First-principles data

ZnO (zinc oxide), (Na_Zn + Cu_Zn) complex, charge -1, spin 1/2, about Cs symmetry, nucleus: O with 3 Zn at 1.96 to 1.98 Å and 1 Cu at 1.99 Å, 1.99 Å from the atom with the most spin
functional: PBEsol on HSE06 geometries
Fermi contact hyperfine coupling a_iso of ¹⁷O: -6.13 MHz
¹⁷O anisotropic hfi parameter (A∥ − a)/2: -8.39 MHz
¹⁷O CQ: -0.97 MHz
Voronoi atomic spin population ρ: 0.049 electrons

MgO (magnesium oxide), Na_Mg defect, charge 0, spin 1/2, about Cs symmetry, nucleus: O with 5 Mg at 2.02 to 2.12 Å and 1 Na at 2.21 Å, 3.09 Å from the atom with the most spin
functional: HSE06 hybrid DFT
remark: HSE06, which gave the structure, may spread the hole too far; its structure isn't quite that of the measured centre
Fermi contact hyperfine coupling a_iso of ¹⁷O: -3.25 MHz
¹⁷O anisotropic hfi parameter (A∥ − a)/2: -8.50 MHz
Voronoi atomic spin population ρ: 0.051 electrons
Ns↑ − Ns↓ in the atom's PAW sphere: 0.001 electrons
spin-up minus spin-down p occupation in the atom's PAW sphere: 0.045 electrons

zircon-type hafnium silicate, Cu_Hf defect, charge +1, spin 2, about C1 symmetry, nucleus: O with 1 Si at 1.64 Å, 1 Cu at 1.93 Å and 1 Hf at 2.16 Å, 1.93 Å from the atom with the most spin
functional: DD-PBE0 on HSE06 geometries
remark: a lower, rearranged state exists
Fermi contact hyperfine coupling a_iso of ¹⁷O: -14.3 MHz
¹⁷O anisotropic hfi parameter (A∥ − a)/2: -14.1 MHz
¹⁷O CQ: 6.75 MHz
Voronoi atomic spin population ρ: 0.319 electrons

monoclinic hafnium oxide (P21/c), (V_O + Ca_Hf) complex, charge +1, spin 1/2, on the O site with 3 Hf at a mean 2.08 Å, about C1 symmetry, nucleus: O with 2 Hf at 1.98 to 2.06 Å and 1 Ca at 2.25 Å, 2.81 Å from the atom with the most spin
functional: PBEsol on HSE06 geometries
remark: this charge is never the stable one
Fermi contact hyperfine coupling a_iso of ¹⁷O: -5.42 MHz
¹⁷O anisotropic hfi parameter (A∥ − a)/2: -11.8 MHz
¹⁷O CQ: 1.77 MHz
Voronoi atomic spin population ρ: 0.075 electrons

monoclinic zirconia, Co_Zr defect, charge -1, spin 2, about C1 symmetry, nucleus: O with 1 Co at 1.95 Å and 2 Zr at 2.08 to 2.14 Å, 1.95 Å from the atom with the most spin
functional: DD-PBE0 on HSE06 geometries
Fermi contact hyperfine coupling a_iso of ¹⁷O: -17.1 MHz
¹⁷O anisotropic hfi parameter (A∥ − a)/2: 3.73 MHz
¹⁷O CQ: -2.72 MHz
Voronoi atomic spin population ρ: 0.167 electrons

ordered Hf0.5Zr0.5O2 (Pc), (O_i + Si_Hf) complex, polar orthorhombic phase, Hf and Zr in alternate (001) planes, charge +1, spin 1/2, about C1 symmetry, nucleus: O with 1 O at 1.31 Å, 1 Hf at 2.28 Å and 1 Zr at 2.31 Å, 1.31 Å from the atom with the most spin
functional: HSE06 hybrid DFT
remark: this charge is never the stable one
Fermi contact hyperfine coupling a_iso of ¹⁷O: -26.6 MHz
¹⁷O anisotropic hfi parameter (A∥ − a)/2: -57.7 MHz
¹⁷O CQ: -15.3 MHz
EFG asymmetry parameter η: 0.85
Voronoi atomic spin population ρ: 0.315 electrons
Ns↑ − Ns↓ in the atom's PAW sphere: 0.005 electrons

theta-alumina, (F_O + F_O) complex, charge -1, spin 1/2, on the O site with 3 Al at a mean 1.83 Å and the O site with 3 Al at a mean 1.79 Å, about C1 symmetry, nucleus: O with 3 Al at 1.79 to 1.84 Å, 3.36 Å from the atom with the most spin
functional: r2SCAN on HSE06 geometries
remark: in a test radical the isotropic part was over 25% off the all-electron value
Fermi contact hyperfine coupling a_iso of ¹⁷O: -49.9 MHz
¹⁷O anisotropic hfi parameter (A∥ − a)/2: -4.33 MHz

monoclinic InGaZnO4 (IGZO) (P2/m), (V_Ga + W_In) complex, Ga and Zn ordered in rows, charge -1, spin 1/2, on the In site with 6 O at a mean 2.19 Å, about C1 symmetry, nucleus: O with 1 W at 1.98 Å, 1 Zn at 2.08 Å and 2 In at 2.22 to 2.23 Å, 1.98 Å from the atom with the most spin
functional: r2SCAN on HSE06 geometries
remark: sensitive to the k-mesh; in a test radical the isotropic part was over 25% off the all-electron value
Fermi contact hyperfine coupling a_iso of ¹⁷O: -7.82 MHz
¹⁷O anisotropic hfi parameter (A∥ − a)/2: -6.18 MHz